First-principles data

We ran PBE+D3(BJ) on a free-standing 2D crystal of Ga3In3Se4Te2 (space group Cm) (layer count 1) and found that its formation energy is -0.4 eV/atom.
When lithium gold copper antimonide (Li4AuCuSb2) (space group R3m) is calculated with optB88-vdW (remark: doubtful: it includes the strain energy of another functional's geometry), the formation energy is -0.5 eV/atom.
We ran PBEsol on FePtPdNi (space group Pmmm) and found that its formation energy is -0.1 eV/atom.
We ran PBE+rVV10L on cobalt nickel silicide (CoNiSi4) (space group P4/mmm) (remark: doubtful: it includes the strain energy of another functional's geometry) and found that its formation energy is -0.5 eV/atom.
We ran MACE-MPA-0 (machine-learned potential) on Ti4N4SO (space group Cm) and found that its formation energy is -1.6 eV/atom.
We ran SevenNet-0 (machine-learned potential) on tantalum niobium carbide (TaNbC2) (space group P-6m2) and found that its formation energy is -0.4 eV/atom.
We ran SevenNet-l3i5 (machine-learned potential) on gallium aluminum phosphide (Ga5AlP6) (space group Cm) and found that its formation energy is -0.5 eV/atom.
When B2 FeRh (space group Pm-3m) is calculated with PBEsol (remark: doubtful: it includes the strain energy of another functional's geometry), the formation energy is 0.1 eV/atom.